[RPBE//r²SCAN+rVV10] clean Si(001)-2×1, strained by +1.5% in its plane, neutral Ga atom on Si's site, 2.44 nm² cell (remark: r2SCAN+rVV10 missed its lab check; a bare dimer is flat rather than buckled in some state; may include the trapping of the dopant's carrier; on this stretched face a flat dimer may be lower): ΔE(9→6), negative when favorable = -0.04 eV
[LAK on r²SCAN geometries] amorphous gallium zinc oxide with an atomic Ga:Zn ratio of 1:2, O atom (bonded to 1 Ga and 2 Zn; 3.08 Å from the defect) at an O vacancy (charge +2; the missing O was bonded to 3 Zn; nearest metals Zn at 1.8 Å, Zn at 1.9 Å, Ga at 3.0 Å, Ga at 3.1 Å and Ga at 3.2 Å) (remark: such values missed their lab check; a learned potential made the glass; includes a lasting rearrangement of the glass): ¹⁷O C_Q = 3.72 MHz
[DD-r²SCAN + one-dimensional multiphonon theory with HSE06 coupling] wurtzite zinc monoxide, N–H defect pair (N_O–Hᵢ), spin-polarized, total moment 1 μB at charge state +3 and 0 μB at charge state +2 (remark: one charge is never the lowest (negative U); the pair isn't bound at some charges; from an extrapolated curve; other routes probably dominate; such values missed their lab check badly, and real capture can be far faster): direct multiphonon electron capture cross-section at 300 K, charge state +3 = 5.2e-20 cm²
[r²SCAN+rVV10] bare Si(001)-2×1, band of the Si-Cl stretch of Cl bonded to Si (one mode per cell) at the reacting site after the step SiH3Cl(g) → SiH2Cl* + H* (at neighbouring atoms of two dimers in one row (bare Si and bare Ge)), simulation cell of 2.4 nm² (remark: the product may have lower forms): ω_harm = 535 1/cm, harmonic frequency of the deuterated isotopologue (D replacing H) = 522 1/cm
[LAK on r²SCAN geometries] amorphous gallium zinc oxide with an atomic Ga:Zn ratio of 1:5, Zn atom (bonded to 4 O; 3.88 Å from the defect) at an O vacancy holding one H (charge +1; as H on metal; the missing O was bonded to 1 Ga and 2 Zn; nearest metals Ga at 1.7 Å, Zn at 1.9 Å, Zn at 2.1 Å, Ga at 3.2 Å and Zn at 3.2 Å) (remark: such values missed their lab check; a learned potential made the glass; the sign means little, as η is near 1): ⁶⁷Zn NMR quadrupolar coupling parameter C_Q = 18.3 MHz
[PBEsol on HSE06 geometries] theta-aluminum(III) oxide, Ga–vacancy defect pair (Ga_Al–v_Al), charge -2, spin 1/2, on the Al site with 4 O at a mean 1.77 Å and the Al site with 4 O at a mean 1.77 Å, about C1 symmetry, nucleus: O with 4 Al at 1.80 to 2.04 Å, 2.6 Å from the atom with the most spin: ¹⁷O isotropic hyperfine coupling constant = -4.89 MHz, ¹⁷O anisotropic hfi parameter (A∥ − a)/2 = -7.48 MHz, nuclear quadrupole coupling constant of ¹⁷O = -0.86 MHz, Voronoi spin population of the atom = 0.043 electrons
[HSE06-D3(BJ)//r²SCAN+rVV10] α-cristobalite SiO2(101) with 4.9 single silanols per nm², reaction O-SiH3* + glycol → O-SiH2(OCH2CH2OH)* + H2 (co-reactant's ligand exchange; following O-H* + SiH3(NiPr2) → O-SiH3* + HNiPr2; the grafted Si is bonded to one O of the surface), 1.63 nm² cell (remark: r2SCAN+rVV10 missed its lab check on barriers; a higher saddle may lie on the way): Ea (from the adsorbed state) = 1.51 eV, TS energy relative to isolated reactants = 0.53 eV, reverse activation barrier Ea,r with respect to the adsorbed products = 1.98 eV
[rev-vdW-DF2] splitting of surface-bound N₂O into surface-bound N₂ and one oxygen adatom on iridium (111) precovered with methylcyclopentadienyl at an areal density of 1.9 nm⁻², A = 1.61 nm²: dTS(N-O), breaking bond = 1.52 angstrom, TS imaginary mode frequency with a frozen slab (absolute value) = 392 1/cm, net atomic Bader charges summed over the adsorbate in the transition state = -0.87 e, ΔZPE‡ (forward) = -0.03 eV
[harmonic transition-state theory on r²SCAN+rVV10//rev-vdW-DF2] the reaction Ni(CH2CHCH2)(Cp)* → Ni(CH2CHCH)(Cp)* + H* on Ni-terminated δ-Ni2Si(100) (axes b < a < c) precovered with 4.8 I per nm², 1.05 nm² cell (remark: the same calculation in rev-vdW-DF2 missed its lab check on clean surfaces' barriers; the barrier may be too high, as the path starts above the reactants' lowest state; the layer rearranges into a higher form than its reference, and a lower one may exist; may be too fast, as any rise to the separated fragments isn't counted): log₁₀ of the forward rate constant kf (s⁻¹) at 200 °C = 0.5, log₁₀ of the forward rate constant kf (s⁻¹) at 300 °C = 2.6, log₁₀ of the forward rate constant kf (s⁻¹) at 400 °C = 4.0, log10 of the reactive sticking probability at 300 °C, assuming no blocking by the layer = -6.9
[optB88-vdW//rev-vdW-DF2] the reaction 2 Co(acac)3(g) + 9 Al(CH3)3(g) → Co2Al9(s) + 9/2 CH3CHCH2(g) + 15/2 C2H4(g) + 12 CO(g) + 33/2 CH4(g), acac: acetylacetonate (remark: this method missed its lab check, putting depositions too far uphill): ZPE-uncorrected reaction energy (electronic energies only) = 10.66 eV, reaction Gibbs energy at 200 °C with all gaseous species at partial pressures of 1 bar = -9.08 eV, reaction Gibbs energy at 300 °C with all gaseous species at partial pressures of 1 bar = -12.89 eV, reaction Gibbs energy at 400 °C with all gaseous species at partial pressures of 1 bar = -16.61 eV
[HSE06 hybrid DFT] arsenic vacancy near the interface between HfO₂ and Ga-terminated GaAs(001), site 7.6 Å inside GaAs from interface 1, where the upper (001) face of GaAs, terminated by cations, meets HfO₂, with 4 Ga nearest neighbours (remark: one site in one model): total spin magnetisation in charge state -1 = 0.00 μB, R_min(Ga-Ga) across the vacancy (charge -1) = 2.74 angstrom
[HSE06 at r²SCAN's lattice] cubic diamond (carbon), Ge–O defect pair (Ge_C–O_C), q = -2, point group Cs: O–C bond length at the defect = 1.255 angstrom
[ωB97M-V/C-PCM//B3LYP-D4] reaction of HF with SiH₃(OH) in water to give SiH₂F(OH) and H₂, 1 molar in pure water, molecules treated as undissociated, explicit solvent omitted (remark: checked against only a few measurements): Gibbs free energy change for the reaction at 25 °C = -122.9 kJ mol⁻¹
[RPBE at r²SCAN's lattice] 4H-carborundum, S–C defect pair (S_C–Cᵢ), 4H polytype, charge +1, C1 symmetry, local vibrational mode: the highest of 2 found about its light atoms, mainly a stretch of C-C: harmonic vibrational wavenumber = 1376 1/cm
[RPBE//rev-vdW-DF2] surface step H₂* + I* → HI* + H* over Hf/N-terminated HfN(100) (remark: freeing the products takes more than this barrier; the path's real top is probably higher; only an estimate, as no saddle converged; a reactant or product has no intact minimum): activation barrier from reactants adsorbed at infinite separation = 1.94 eV
[r2SCAN meta-GGA] titanium(III) nitride (Fm-3m), (100) cleavage through a layer of substitutional Sc on Ti sites, Sc coverage 2.79 nm⁻², i.e. 1 per 4 surface primitive cells, neutral supercell, 2.12 Å interplanar spacing at the cut, both fracture faces terminated by Ti and N: rigid decohesion energy at an opening of 0.25 Å = 0.449 J m⁻², rigid decohesion energy at an opening of 0.39 Å = 0.861 J m⁻², rigid decohesion energy at an opening of 0.45 Å = 1.042 J m⁻², rigid decohesion energy at an opening of 0.65 Å = 1.607 J m⁻², rigid decohesion energy at an opening of 0.9 Å = 2.176 J m⁻², rigid decohesion energy at an opening of 1.4 Å = 2.821 J m⁻²